RbIrSe2 (R3m), on the lattice of KIrSe2; M11; computed band gap 6.31 eV
TaGa (Cmcm); BEEF-vdW; density of states N(E) averaged over approximately E_F ± 0.2 eV 0.234 states/eV per atom; Fermi velocity averaged over the Fermi surface 5.033 10⁵ m/s
BeIn2SnAs2P2 (#5), at 1 GPa; HISS+SOC; computed lowest direct bandgap 1.718 eV
BiSbSSe2 (#12); SevenNet-0+D3(BJ) (machine-learned potential); bulk elastic modulus 40 GPa